Computed values

1. LaZrPd2 (110) surface [No. 123], 4.7 Å film: DFT-r2SCAN surface energy γ 1.02 J m-2
2. Hf5CuZn4 (101) surface [No. 123], 9.5 Å film: DFT (LDA) (remark: doubtful: it includes the strain energy of another functional's geometry) surface energy γ 2.62 J m-2
3. Y4N3 (11-20) surface [No. 166], 6.9 Å film: r2SCAN+D3(BJ)-ATM (remark: doubtful: it includes the strain energy of another functional's geometry) surface energy γ 1.92 J m-2
4. RbZnI3 (001) surface [No. 12], 17.5 Å film: DFT-PBEsol surface energy γ 0.05 J m-2